DFT results

Formula  System  Functional  Remark  Result
amorphous HfO2 with 6.7 F per nm²  N atom (bonded to 2 C and Hf, and to Hf of the surface; one of 2 alike) of intact adsorbed Hf(NMe2)4, coverage 0.84 per nm²  r²SCAN ΔSCF on r²SCAN+rVV10 geometries  its lab check passed, but had no case like this; one small patch, and a learned potential made the glass; the surface is metastable, as it has a lower form  BE(N 1s) relative to E$_{vac}$ of the surface prior to adsorption (single-line experimental calibration) 404.10 eV
bare TiN(100)  surface N atom (bonded to 5 Ti, and to Al of the adsorbate; level with the adsorbate-free surface's top heavy atom) beside intact adsorbed AlHMe2, coverage 0.86 per nm²  r²SCAN ΔSCF on r²SCAN+rVV10 geometries  its lab check passed, but had no case like this  N 1s core-level binding energy (CLBE, Fermi-level reference, aligned to one measured peak) 397.18 eV; XPS chemical shift of N 1s from the substrate component -0.04 eV; initial-state contribution to the N 1s core-level shift relative to the substrate peak -0.17 eV; final-state (screening) contribution to the N 1s binding energy shift from the substrate line 0.13 eV
a-Si$_3$N$_4$ terminated by F (4.3 nm⁻²) and NH (4.3 nm⁻²)  surface N atom (bonded to H and Si, and to O of the adsorbate; 0.4 Å below the adsorbate-free surface's top heavy atom) beside reacted O3 (split into O (on N) and O2 (on Si)), surface concentration Γ = 0.86 nm⁻²  HSE06 ΔSCF on r²SCAN+rVV10 geometries  its lab check passed, but had no case like this; one small patch, and a learned potential made the glass; the surface is metastable, as it has a lower form; other products may be lower  BE(N 1s) relative to E$_{vac}$ of the surface prior to adsorption (single-line experimental calibration) 405.49 eV; XPS chemical shift of N 1s from the substrate component 2.58 eV
dimerized Ge(100) (2×1) with a monolayer of H, one on each dimer atom  N atom (in C8H24N4Ta; bonded to 2 C and Ta; N-C 1.45 Å, N-Ta 1.97 Å; one of 3 alike) of the adsorbed product of the step Ge-H* + Ta(NMe2)5 → Ge-Ta(NMe2)4* + HNMe2, surface concentration Γ = 0.78 nm⁻²  PBEsol ΔSCF on r²SCAN+rVV10 geometries  its lab check passed, but had no case like this; the product may have lower forms  BE(N 1s) relative to E$_{vac}$ of the surface prior to adsorption (single-line experimental calibration) 403.42 eV
bare AlN(10-10)  surface N atom (bonded to 3 Al, and to Mo of the adsorbate; level with the adsorbate-free surface's top heavy atom) beside reacted MoF6 (split into F4Mo (on Al and N) and 2 × F (on Al)), coverage 1.08 per nm²  HSE06 ΔSCF on r²SCAN+rVV10 geometries  its lab check passed, but had no case like this; other products may be lower; less sure, as electrons probably drifted into a level that the hole pulls down  BE(N 1s) relative to E$_{vac}$ of the surface prior to adsorption (single-line experimental calibration) 402.32 eV; XPS chemical shift of N 1s from the substrate component 1.20 eV
bare Si(100), with buckled dimers (p(2×2))  N atom (bonded to 2 C and Si, and to Si of the surface; one of 2 alike) of intact adsorbed SiH2(NEt2)2, coverage 0.42 per nm²  r²SCAN ΔSCF on r²SCAN+rVV10 geometries  its lab check passed, but had no case like this; partly dissociated, with a bond stretched by over 18%; at best metastable, as a reacted form is lower  BE(N 1s) relative to E$_{vac}$ of the surface prior to adsorption (single-line experimental calibration) 403.98 eV